DFT results

* amorphous oxide of Ga and Zn in the atomic ratio 1:5, Ga atom (neighbours O at 1.82, 1.84, 1.84 and 1.85 Å; nearest metal Zn at 3.05 Å), pristine, quenched model 3: LAK ΔSCF on r²SCAN geometries (remark: not checked against measurements; a learned potential made the glass) core-level Ga 2p binding-energy shift (relative to its element's mean in the defect-free film) 0.18 eV
* a-InGaZnO (In:Ga:Zn = 3:2:1), Ga atom (with a share of the trapped electrons; neighbours O at 1.89, 1.93 and 1.93 Å; nearest metal Zn at 2.51 Å; 1.71 Å from the defect) at an O vacancy (charge 0; the missing O was bonded to 1 Ga and 3 Zn; nearest metals Zn at 1.6 Å, Ga at 1.7 Å, Zn at 2.3 Å, Zn at 2.5 Å and In at 3.2 Å): LAK ΔSCF on r²SCAN geometries (remark: not checked against measurements; a learned potential made the glass) core-level Ga 2p binding-energy shift (relative to its element's mean in the defect-free film) -0.79 eV
* amorphous oxide of In and Ga in the atomic ratio 1:1, Ga atom (neighbours O at 1.82, 1.84 and 1.88 Å; H at 1.56 Å; nearest metal Ga at 2.98 Å; 1.56 Å from the defect) at an O vacancy holding one H (charge -1; as H on metal; the missing O was bonded to 2 In and 1 Ga; nearest metals Ga at 1.9 Å, In at 2.3 Å, In at 2.5 Å, In at 3.6 Å and Ga at 3.7 Å): HSE06 ΔSCF on r²SCAN geometries (remark: not checked against measurements; a learned potential made the glass; it may ionize in a larger cell; metals trap two of the electrons, and in HSE06 such forms are almost never as stable as charge +1; without the cell's charged background, about 0.2 eV higher per unit of positive charge) core-level Ga 2p binding-energy shift (relative to its element's mean in the defect-free film) -0.22 eV
* HfZrO4 in Pc, C on O's site next to Ga on Hf's site, polar orthorhombic phase, Hf and Zr in alternate (001) planes, charge -3, on the O site with 2 Hf at 2.12 to 2.24 Å and 2 Zr at 2.15 to 2.26 Å, atom: Ga with 1 C at 1.94 Å and 4 O at 1.94 to 2.44 Å, part of the defect: PBEsol ΔSCF on r²SCAN geometries (remark: such values missed their lab check, which had only other elements) core-level Ga 2p binding-energy shift (relative to Ga on Hf's site at charge -1) -0.96 eV
* amorphous oxide of Ga and Zn in the atomic ratio 2:1, Ga atom (with a share of the trapped electrons; neighbours O at 1.90, 1.90 and 1.92 Å; nearest metal Ga at 2.46 Å; 3.9 Å from the defect) at an O vacancy holding one H (charge -1; as H on metal; the missing O was bonded to 2 Ga and 1 Zn; nearest metals Ga at 1.6 Å, Zn at 1.8 Å, Ga at 3.1 Å, Zn at 3.4 Å and Ga at 3.5 Å): LAK ΔSCF on r²SCAN geometries (remark: not checked against measurements; a learned potential made the glass; metals trap two of the electrons; without the cell's charged background, about 0.2 eV higher per unit of positive charge) core-level Ga 2p binding-energy shift (relative to its element's mean in the defect-free film) -0.59 eV
* amorphous Al2O3 on the (-201) surface of β-Ga2O3, Ga atom (bonded to 3 O at 1.93 to 2.13 Å; 1.5 Å from the defect's centre; 3.8 Å into the β-Ga2O3 from the interface) at an O vacancy (charge 0; 3.1 Å into the β-Ga2O3 from the interface) in a stack: r²SCAN ΔSCF on HSE06 geometries (remark: atoms' shifts narrowly missed their lab check; one small model of the interface; the glass has partly ordered) core-level Ga 2p binding-energy shift (relative to the same atom without the defect) -0.94 eV
* SiO2 on (1-100)-oriented GaN, Ga atom (bonded to 3 N at 1.98 to 2.03 Å and 1 Ga at 2.62 Å; 1.8 Å from the defect's centre; 3.8 Å into the GaN from the interface) at an N vacancy (charge -1; 4.4 Å into the GaN from the interface) in a stack: PBEsol ΔSCF on HSE06 geometries (remark: atoms' shifts narrowly missed their lab check; one small model of the interface) core-level Ga 2p binding-energy shift (relative to the same atom without the defect) -0.89 eV, initial-state part of the Ga 2p shift (relative to the same atom without the defect) -0.40 eV, final-state (screening) part of the Ga 2p shift (relative to the same atom without the defect) -0.49 eV
* a-InGaZnO (In:Ga:Zn = 2:3:1), Ga atom (neighbours O at 1.76, 1.76 and 1.79 Å; nearest metal Zn at 2.90 Å; 2.37 Å from the defect) at an O vacancy (charge +2; the missing O was bonded to 2 In and 2 Ga; nearest metals Ga at 2.4 Å, In at 2.5 Å, Ga at 2.6 Å, In at 2.9 Å and In at 3.6 Å): LAK ΔSCF on r²SCAN geometries (remark: not checked against measurements; a learned potential made the glass; without the cell's charged background, about 0.2 eV higher per unit of positive charge) core-level Ga 2p binding-energy shift (relative to its element's mean in the defect-free film) 0.66 eV
* amorphous In-Ga-Zn oxide (In:Ga:Zn = 2:1:1), Ga atom (with a share of the trapped electrons; neighbours O at 1.91, 1.96 and 2.05 Å; nearest metal Zn at 2.49 Å; 1.65 Å from the defect) at an O vacancy holding one H (charge -1; as H on metal; the missing O was bonded to 1 Ga and 2 Zn; nearest metals Zn at 1.6 Å, Ga at 1.6 Å, Zn at 2.6 Å, Zn at 2.7 Å and Zn at 3.4 Å): LAK ΔSCF on r²SCAN geometries (remark: not checked against measurements; a learned potential made the glass; it may ionize in a larger cell; metals trap two of the electrons, and in HSE06 such forms are almost never as stable as charge +1; without the cell's charged background, about 0.2 eV higher per unit of positive charge) core-level Ga 2p binding-energy shift (relative to its element's mean in the defect-free film) -0.40 eV
* Ga2O3 (amorphous), Ga atom (with a share of the trapped electrons; neighbours O at 1.94, 1.96, 2.02 and 2.02 Å; nearest metal Ga at 2.42 Å; 3.49 Å from the defect) at an O vacancy holding one H (charge -1; as H on metal; the missing O was bonded to 3 Ga; nearest metals Ga at 1.9 Å, Ga at 2.0 Å, Ga at 2.2 Å, Ga at 3.0 Å and Ga at 3.2 Å): LAK ΔSCF on r²SCAN geometries (remark: not checked against measurements; a learned potential made the glass; metals trap two of the electrons; without the cell's charged background, about 0.2 eV higher per unit of positive charge) core-level Ga 2p binding-energy shift (relative to its element's mean in the defect-free film) -1.19 eV
* a-InGaZnO (In:Ga:Zn = 3:1:1), Ga atom (neighbours O at 1.86, 1.90, 1.93, 2.00 and 2.05 Å; nearest metal In at 3.10 Å), pristine, quenched model 5: r²SCAN ΔSCF (remark: not checked against measurements; a learned potential made the glass) core-level Ga 2p binding-energy shift (relative to its element's mean in the defect-free film) 0.05 eV
* amorphous oxide of Ga and Zn in the atomic ratio 1:2, Ga atom (with a share of the trapped electrons; neighbours O at 1.89, 1.96 and 1.97 Å; nearest metal Zn at 2.41 Å; 5.71 Å from the defect) at interstitial H (charge -1; as a hydroxyl; nearest metals Zn at 2.2 Å, Zn at 2.4 Å, Zn at 2.4 Å, Zn at 2.5 Å and Zn at 2.6 Å): HSE06 ΔSCF on r²SCAN geometries (remark: not checked against measurements; a learned potential made the glass; metals trap two of the electrons, and in HSE06 such forms are almost never as stable as charge +1; includes a lasting rearrangement of the glass; without the cell's charged background, about 0.2 eV higher per unit of positive charge) core-level Ga 2p binding-energy shift (relative to its element's mean in the defect-free film) -0.47 eV
* amorphous oxide of In and Ga in the atomic ratio 3:1, Ga atom (neighbours O at 1.83, 1.87 and 1.96 Å; H at 1.53 Å; nearest metal In at 3.04 Å; 1.53 Å from the defect) at an O vacancy holding two H (charge 0; as two H on metals; the missing O was bonded to 2 In and 2 Ga; nearest metals Ga at 1.8 Å, In at 2.3 Å, Ga at 2.5 Å, In at 2.6 Å and Ga at 3.5 Å): r²SCAN ΔSCF (remark: not checked against measurements; a learned potential made the glass) core-level Ga 2p binding-energy shift (relative to its element's mean in the defect-free film) -0.34 eV
* zinc blende AsGa in F-43m, S_As–V_Ga pair, charge -2, atom: Ga with 1 S at 2.37 Å and 3 As at 2.45 to 2.46 Å, 2.4 Å from the defect: PBEsol ΔSCF on r²SCAN geometries (remark: such values missed their lab check, which had only other elements; one k-point can split like atoms by about 0.3 eV) core-level Ga 2p binding-energy shift (relative to the perfect crystal) -0.13 eV
* all-amorphous Al2O3-on-InGaZnO4 stack, Ga atom (bonded to 4 O at 1.82 to 1.90 Å; 3.4 Å from the defect's centre; 1.2 Å into the amorphous InGaZnO4 from the interface) at an O vacancy with added H (charge +3; 0.4 Å into the amorphous InGaZnO4 from the interface) in a stack: r²SCAN ΔSCF on HSE06 geometries (remark: atoms' shifts narrowly missed their lab check; one small model of the interface; includes a wider rearrangement of the stack; an unsure alignment; atoms move off their sites; the passivant doesn't stay bonded at the defect) core-level Ga 2p binding-energy shift (relative to the mean line inside the amorphous InGaZnO4 without the defect) 1.00 eV
* Al2O3 on (0001)-oriented GaN, Ga atom (bonded to 1 O at 1.91 Å and 3 N at 1.95 to 1.97 Å; 5.2 Å from the defect's centre; 0.8 Å into the GaN from the interface at the Ga face (0001) of GaN) at a Ga vacancy (charge +3; 6.1 Å into the GaN from the interface at the Ga face (0001) of GaN) in a stack: HSE06 ΔSCF (remark: atoms' shifts narrowly missed their lab check; one small model of the interface; the glass has partly ordered; atoms move off their sites) core-level Ga 2p binding-energy shift (relative to the mean line inside the GaN without the defect) 1.40 eV